* CsTlF₃ [Fm3̄m, No. 225]: LDA formation energy per atom -2.41 eV/atom
* Mg2Hg4S3Te3 [P3m1]: PET-OMat-S (machine-learned potential) formation energy per atom -0.45 eV/atom
* SrFe₂TiO₆ [P4/mmm, No. 123]: rigid-ion Morse (force field) average volume per atom 11.5 Å³/atom
* Hg₂SSe [P3m1, No. 156], +2.4% isotropic strain within the (0001) plane: Stillinger-Weber (force field) average volume per atom 27.3 Å³/atom
* B2 LaZn, -2% isotropic strain within the (111) plane: PBE (remark: without LO-TO splitting) highest Γ-point phonon frequency 126 cm^-1
* InGa₃O₆ [Cm, No. 8]: PBEsol CBM effective mass 0.22 m_0
* barium aluminum tantalate [Fm3̄m, No. 225]: PBE (remark: without LO-TO splitting) highest Γ-point phonon frequency 749 cm^-1
* GaVS₄ [Cmmm, No. 65], at 2.5 GPa: PBEsol (remark: doubtful) shortest Ga nearest-neighbour distance 2.332 Å
* Ge₂SiC [Pmm2, No. 25], uniaxial ε_[010] = +2%, ε⊥ = 0: PBE (remark: doubtful) strain energy per atom 3.655 meV/atom
* Ti₇SiC₈ [P3m1, No. 156]: WC (remark: doubtful: it includes the strain energy of another functional's geometry) formation energy per atom 0.32 eV/atom
* WTi₂ZrN₄ [P2/m, No. 10]: PET-OMat-S (machine-learned potential) incompressibility 276 GPa
* HfZrVTe₆ [P3m1, No. 156], under uniaxial strain of +1.5% in the [11̄00] direction: PBE+D3(BJ) net magnetic moment μ 0.14 μB per atom
* Na₆GeS [P6̄m2, No. 187], at 2 GPa: PBEsol (V − V0)/V0 -8.050 %
* AuAg₉InSb [Pm, No. 6]: r²SCAN (remark: doubtful: it includes the strain energy of another functional's geometry) formation energy per atom -0.01 eV/atom
* SnSiC₂ [P4̄m2, No. 115], at the lattice parameters of GeSiC₂: r²SCAN+rVV10 CBM effective mass 0.29 m_0
* KCaZrNbO₆ [F4̄3m, No. 216]: PBEsol (remark: without LO-TO splitting) highest Γ-point phonon frequency 887 cm^-1
* Cr2SbP2 [P63/mmc]: SevenNet-l3i5 (machine-learned potential) (remark: doubtful: it includes the strain energy of another functional's geometry) formation energy per atom 0.01 eV/atom
* InAlN₂ [Pmc2₁, No. 26], +1.6% isotropic strain within the (001) plane: PET-OMat-S (machine-learned potential) wavenumber of the lowest-lying optical phonon at the Brillouin zone centre (negative if imaginary) 94.96 cm^-1
* Li₅TaS₅ [C2/m, No. 12]: MACE-MPA-0 (machine-learned potential) incompressibility 45 GPa
* W2MoGeSi5 [Cm]: PET-OMAD-S (machine-learned potential) (remark: without LO-TO splitting) highest Γ-point phonon frequency 407 cm^-1
* ZrTi3O8 [P1]: PBEsol mass density 4.941 g/cm³, average nearest-neighbor distance 1.920 Å, cell parameter a 4.878 Å, unit-cell parameter b 4.950 Å, lattice parameter c 5.120 Å, average distance from the Ti site to its 7 nearest neighbors 2.042 Å
* Mg₂TiGeO₆ [R3, No. 146]: PBEsol0 calculated minimum vertical band gap 5.719 eV
* BaAl₂SnO₆ [R32, No. 155]: MACE-MPA-0 (machine-learned potential) average volume per atom 11.6 Å³/atom
* CaAg [Cmcm, No. 63]: SCAN (remark: doubtful) average DOS within approximately ±0.2 eV of the Fermi level 0.513 states/eV per atom